NbTe2Se (P2_1/m, no. 11) | r2SCAN+rVV10 | volume 26.5 Å³ per atom